| Compound | Space group | Case | Theory | Remark | Result |
|---|---|---|---|---|---|
| Si | - | Zn_{Si}–Li_{i}, -1 charge state, C_3v configuration | PBEsol at r2SCAN's lattice | - | d(Li–Zn) at the defect (64-atom host supercell, 1 k-point) 2.340 Å |
| 4H-SiC | P63mc | F on C's site next to P on C's site, in its lowest form at each charge | HSE | not checked against measurements | hydrostatic strain-induced shift in formation energy for charge state q = +1 at ΔV/V = -1.5%, with E_F at the valence band maximum 362 meV; hydrostatic strain-induced shift in formation energy for charge state q = +1 at ΔV/V = +1.5%, with E_F at the valence band maximum -359 meV; E_form(ε_biax = -2%) − E_form(ε_biax = 0), (001) plane, q = +1, E_F = E_V 458 meV; E_form(ε_biax = +2%) − E_form(ε_biax = 0), (001) plane, q = +1, E_F = E_V -392 meV; change in defect formation energy at -1% strain under uniaxial stress along [100] for charge state +1, most favorable orientation, Fermi level at the VBM 29 meV; change in defect formation energy at +1% strain under uniaxial stress along [100] for charge state +1, most favorable orientation, Fermi level at the VBM -136 meV |
| cubic AlRh | Pm-3m | free-standing (110) slab, 0.63 nm thick,, 3 atomic planes, ordered array of 8 F adatoms per nm² on the upper surface, at 300 K, current flow in the [001] direction | PBEsol on rescaled r2SCAN geometries | not checked against measurements | ballistic conductance per unit width at E − E_F = -0.2 eV 6.34 G₀/nm; ballistic conductance per unit width at E − E_F = -0.1 eV 5.71 G₀/nm; ballistic conductance per unit width at E − E_F = +0.1 eV 5.67 G₀/nm; ballistic conductance per unit width at E − E_F = +0.2 eV 5.37 G₀/nm |
| gas-phase reaction Zr(OMe)3(OEt) → Zr(OMe)3 + OEt | - | - | a collision-limit estimate on CCSD(T)//PBE0-D3(BJ) | not checked against measurements | upper limit of log10 k∞ (k∞ in s⁻¹) at 200 °C -32.5; upper limit of log10 k∞ (k∞ in s⁻¹) at 300 °C -23.2; upper limit of log10 k∞ (k∞ in s⁻¹) at 400 °C -16.7 |
| Co solute atom at the Σ3 (111) symmetric tilt grain boundary about [1-10] in fcc Cu | - | one segregated atom for every 0.66 nm² of boundary | GGA-PBEsol | the same calculation in r2SCAN missed its lab check | minimum segregation energy over all sites, relative to a substitutional site in bulk Cu (negative if bound) 0.03 eV |
| Si dangling bond (backed by three N) near the interface of SiO2 on Si3N4 | - | 2.0 Å into the a-Si3N4 from interface 1 | HSE | one site in one model; this method missed its lab check | 0/-1 trap level above the valence band edge of amorphous SiO2 5.20 eV; trap depth below the conduction band of amorphous SiO2, 0/-1 transition 2.28 eV |
| amorphous indium gallium zinc oxide with an atomic ratio of In:Ga:Zn = 1:3:2 | - | Ga atom (bonded to 4 O; 3.86 Å from the defect) at interstitial H (charge -1; as a hydroxyl; nearest metals Ga at 2.3 Å, Zn at 2.5 Å, Ga at 2.8 Å, Zn at 2.8 Å and Ga at 2.9 Å) | HSE06 on r2SCAN geometries | such values missed their lab check; a learned potential made the glass; metals trap two of the electrons, and in HSE06 such forms are almost never as stable as charge +1 | ⁷¹Ga quadrupole coupling C_Q (eQV_zz/h) 15.9 MHz |
| hydroxylated cubic bixbyite Y2O3(111) (3.1 bridging OH/nm²) | - | C atom (in C6H6N; bonded to H and 2 C; C-C 1.39 to 1.40 Å) of the adsorbed product of the step OH* + aniline → NHPh* + H2O, adsorbate coverage of 0.52 per nm² | HSE06 ΔSCF on r2SCAN+rVV10 geometries | not checked against measurements; the product may have lower forms | core-level C 1s binding-energy shift (relative to C bonded to H and 2 C in gaseous aniline, 1.39 and 1.40 Å from its heavy neighbours) -1.51 eV |
| the gas-phase reaction Al(NEt2)3 + NH3 → Al(NH2)(NEt2)2 + HNEt2 | - | - | transition-state theory on r2SCAN-D4//PBE0-D3(BJ) | not checked against measurements; the saddle lies below the separated products; the reactants first form a complex; the barrier from the reactants' complex may be much higher | log10 of the pseudo-first-order rate constant in s⁻¹ at 100 Pa of co-reactant and 200 °C 5.8; log10 of the pseudo-first-order rate constant in s⁻¹ at 100 Pa of co-reactant and 300 °C 5.1; log10 of the pseudo-first-order rate constant in s⁻¹ at 100 Pa of co-reactant and 400 °C 4.6 |
| an isolated pair of neutral As and Ru atoms | - | lowest electronic state found, spin-unrestricted | scalar-relativistic ωB97M-V | unlike r2SCAN's | net number of unpaired electrons at 0.8 Å 1; net number of unpaired electrons at 2 Å 1 |
| H loss from cyclo[CCHCH(O)CHCHCH]* to the surface, giving cyclo[CCCH(O)CHCHCH]* + H*, on Ru(10-15) | - | - | r2SCAN+rVV10//rev-vdW-DF2 | the same calculation in rev-vdW-DF2 missed its lab check | activation barrier relative to the adsorbed reactant 0.20 eV |
| LuAgSn | P-62m | r2SCAN structure | HSE | - | Sharvin conductance per unit area through the (0001) plane 0.125 ×10¹⁵ S/m²; Sharvin conductance per unit area through the (10-10) plane 0.0767 ×10¹⁵ S/m²; Sharvin conductance per unit area through the (11-20) plane 0.0746 ×10¹⁵ S/m²; Sharvin conductance per unit area through the (10-11) plane 0.115 ×10¹⁵ S/m² |
| H2O2-mediated Hf–O bond scission in the HfO2 model cluster Hf(OH)3-OHf(OH)3 in water without cleavage of the etchant's O–O bond | - | with 3 extra explicit water molecules and 1 M etchant, route where the new group first attaches to the metal | ωB97M-V/SMD//B3LYP-D4 | this method missed its lab check; the metal has fewer neighbors than in many solids, so may react far more easily than its film; the metal may hold too few waters; ωB97M-V's barriers on metals are below measured ones; forms with a further bridge, which can be much lower, were left out | Gibbs free energy barrier at 25 °C (largest rise from the reactants or any preceding minimum) 54.6 kJ mol⁻¹; log₁₀(k_TST/s⁻¹) per bond (25 °C, [etchant] = 1 M) 3.2 |
| one Hf dopant at a first-layer Rh lattice site of the Rh(110) slab | - | - | rev-vdW-DF2 | - | Hf z-coordinate relative to the top atoms of the clean slab (positive towards vacuum) 0.12 Å; shift of Hf from its lattice site 0.12 Å; Hf–Rh NN distance 2.66 Å; Bader charge on Hf 1.44 e; maximum relaxation distance of any host atom 0.04 Å |
| amorphous hydrogenated silicon carbide (a-SiC:H) containing 42 at.% hydrogen (Si40C44H60 model) | - | one triplet O2 molecule, solute at rest in its lowest-energy site in one amorphous cell, centred 2.92 Å from the nearest atom of the solute-free host, minimum solute–host separation r(O–H) = 2.63 Å | r2SCAN+rVV10 | the glass is a bond-switching model; the search can miss sites where the gas takes an electron or reacts | highest harmonic normal-mode frequency of the gas species with the glass network fixed 1610 cm⁻¹; ω_harm of the guest (2nd highest mode, fixed host) 70 cm⁻¹; 3rd largest harmonic wavenumber of the guest species with the host immobilized 60 cm⁻¹; harmonic wavenumber ν̃ of the 4th highest guest mode in a rigid glass matrix 50 cm⁻¹; harmonic wavenumber ν̃ of the 5th highest guest mode in a rigid glass matrix 40 cm⁻¹; harmonic wavenumber ν̃ of the 6th highest guest mode in a rigid glass matrix 30 cm⁻¹ |
| free-standing (101) slab of tetragonal (P42/nmc) HfO2 with 6 cation layers | - | indexed on a 3.6 × 3.6 × 5.2 Å cell, 1×2 cell, bare, doped with 1 Si for Hf per 89 Å² cell, dopants in the second cation layer | one-shot HSE06 on r2SCAN+rVV10 orbitals and geometries | the same calculation in r2SCAN+rVV10 missed its lab check | E_seg(Si) relative to a mid-film site (negative means segregation is preferred) -0.312 eV per Si |
| rutile (TiO2) | - | F_{O}–F_{O}, charge +2, atom: Ti with 5 O at 1.84 to 1.94 Å and 1 F at 2.11 Å, 2.1 Å from the defect | r²SCAN | - | QTAIM atomic charge of Ti in the ground state 2.34 e; Δq_Bader(Ti) relative to the pristine bulk 0.00 e |
| gas-phase bond fission of SF6 yielding SF5 + F | - | - | CCSD(T)//ωB97X-D3(BJ) | not checked against measurements | energy required to break the bond at T = 0 K 4.48 eV |
| adsorbate-free TiN(100) paired with non-crystalline SiO2 bearing 4.1 OH per square nanometre | - | initial uptake of (benzene)(1,3-cyclohexadiene)ruthenium after the inhibitor acetic acid (100 Pa; a layer with a one-molecule gap in each cell wherever it stays), under 10 Pa of precursor | transition-state theory on optB88-vdW//r2SCAN+rVV10 (no better than guessing on published processes) | r2SCAN+rVV10 missed its lab check on sticking probabilities; first steps on ideal surfaces, not a film's selectivity; one patch of a glass that a learned potential made; the limits are for a further step that takes 1 s or no time; the slab has a lower form; this approach missed its lab check on selectivity; uptake on SiO2 is rough; uptake on TiN(100) is rough | lower-bound log₁₀ uptake-rate ratio, TiN(100)/SiO2, at 150 °C 6.7; log10(r_TiN(100)/r_SiO2) upper bound (150 °C) 18.8 |
| reactant complex of the gas-phase oxidative addition Rh(C2H4)(acac) + SiH2Cl2 → Rh(SiH2Cl)(C2H4)(acac)Cl | - | singlet; acac: acetylacetonate | ωB97X-D3(BJ) | - | entropy with respect to the infinitely separated reactants (298 K, 1 bar) -181.4 J/(mol K); r(Rh–H) for the extra bond linking the two reactants 1.57 Å; bond order (Mayer) of the additional Rh···H bonding interaction between the reactants 0.65; Hirshfeld fragment charge (first reactant) 0.16 e |
| Al(N(CH3)2)2(EtCp) adsorbed on Al/Ni-terminated NiAl(110) | - | - | r2SCAN+rVV10//rev-vdW-DF2 | the same calculation in rev-vdW-DF2 missed its lab check on binding energies | harmonic-oscillator adsorption free energy at 10 Pa, 200 °C -1.04 eV; harmonic-oscillator adsorption free energy at 10 Pa, 300 °C -0.69 eV; harmonic-oscillator adsorption free energy at 10 Pa, 400 °C -0.34 eV |
| cubic Ge | Fd-3m | As_Ge at the (111) intrinsic stacking fault, in the q = +1 charge state | r2SCAN (VASP) | not checked against measurements | segregation energy at the site closest to the fault plane (negative = bound) -0.030 eV |
| amorphous SiO2 film surface with an areal OH density of 4.1/nm² | - | reaction O-H* + Hf(OtBu)4 → O-Hf(OtBu)3* + tBuOH (Hf(OtBu)4 = tetrakis(tert-butoxo)hafnium) at a full inhibitor layer of acetic acid (bound by AcOH + OH* → C2H3O2* + H2O; 3.4 per nm²), less one molecule per cell,, 1.45 nm² surface unit cell | r2SCAN+rVV10 | not checked against measurements; one patch of a glass that a learned potential made; the separated products may be too high; the slab has a lower form | energy of the separated products relative to the separated reactants -0.89 eV |
| hydrogen interstitial close to the amorphous Al2O3/amorphous InGaZnO4 interface | - | z = 0.4 Å into a-InGaZnO4 (z = 0 at interface 2), nearest bonded atoms 1 O at q = +1 and 1 In at q = -1 | r²SCAN | one site in one model; shallow levels aren't counted | most stable charge state over the full E_F range of the a-InGaZnO4 bandgap 1 e |
| amorphous Al2O3 film surface with an areal OH density of 7.2/nm² | - | reaction [C4H12NSi]* + Mo(cht)(CO)3 → [C4H12NSi]Mo(cht)(CO)2* + CO (Mo(cht)(CO)3 = tricarbonyl(cycloheptatriene)molybdenum) at a full inhibitor layer of bis(dimethylamino)dimethylsilane (bound by SiMe2(NMe2)2 + H* → SiC4H12N* + C2H7N; 1.8 per nm²), 1.11 nm² slab cell, gas phase at 10 Pa | transition-state theory on HSE06-D3(BJ)//r2SCAN+rVV10 | not checked against measurements; a spectator ligand has slipped on or left its metal; an unconfirmed saddle; one patch of a glass that a learned potential made; the slab has a lower form; with estimated vibrations | Arrhenius activation energy E_a with the adsorbed state as initial state, T = 250 °C 1.80 eV; log10(k/s⁻¹) from the adsorbed state at 250 °C -5.5; log10(k_−1/s⁻¹) for the reverse step at 250 °C 9.8; log10 of the reactive sticking coefficient at 250 °C -17.7 |
| second transition state in the aqueous cleavage of the Ge-O bond of Ge(OH)3-OSiH3 (a cluster model of SiGe's oxide) by H2O2 (keeping its O-O bond) | - | 3 further explicit waters, etchant at 1 mol/L, associative path; at this point: Ge-O breaks and H transfer | B3LYP-D4/C-PCM | - | Ge–O_LG distance (LG: leaving group) 2.084 Å; imaginary frequency magnitude 437 cm⁻¹ |
| the reaction MoCl4* + B* → MoCl3* + BCl* on Mo(321) | - | - | optB88-vdW//rev-vdW-DF2 | the same calculation in rev-vdW-DF2 missed its lab check; a lower path, on which other bonds change too, may exist; a reactant or product has no intact minimum | activation barrier with respect to the separately adsorbed reactants 1.05 eV |
| a free-standing (101) film of 4 cation layers cut from polar orthorhombic (Pca21) HfO2 | - | polar axis c, with 3 H2O taken up on each face and 1 × (H⁺ taken off on the positive face and H⁺ added on the negative face) per 36 Å² cell | one-shot HSE06 on r2SCAN+rVV10 orbitals and geometries | not checked against measurements; sensitive to the arrangement of H; the k-mesh can miss a band edge | bulk-based EA of the positively polarized surface 1.40 eV; E_vac − E_CBM(bulk) at the negative polar face 0.25 eV |
| V | Im-3m | coherent twin boundary on (112), after sliding sideways from the ideal structure | r²SCAN | rough | excess volume per unit fault area, ΔV/A 0.02 Å |
| ZrCu2Cd | Fm-3m | r2SCAN structure | r2SCAN + Boltzmann transport with a constant mean free path | not checked against measurements | Δρ_⊥/ρ_0 (orbital, averaged over three axes, Bλ = 100 T·nm) 0.95 %; Δρ_⊥/ρ_0 (orbital, averaged over three axes, Bλ = 1000 T·nm) 48 %; ordinary (orbital) longitudinal magnetoresistance averaged over three axes at a field–mean-free-path product of 100 T nm 0.23 %; ordinary (orbital) longitudinal magnetoresistance averaged over three axes at a field–mean-free-path product of 1000 T nm 4.9 % |
| GeO2-covered Ge(001) (model #2) | - | O atom (bonded to 3 Ge at 1.85 to 1.95 Å; 1.9 Å from the defect's centre; 1.0 Å into the Ge from the interface) at a Ge dangling bond (backed by two O and one Ge) (charge +1; 0.2 Å into the amorphous GeO2 from the interface) in a stack | HSE | one small model of the interface | ground-state IAO charge of O -0.78 e |
| gaseous CdF2 | - | name: cadmium difluoride | PBE0-D3(BJ)//ωB97X-D3(BJ) | not checked against measurements | adiabatic ionization energy 12.79 eV; EA_v 0.70 eV; adiabatic EA 1.37 eV; vertical photodetachment energy of the anion 2.53 eV |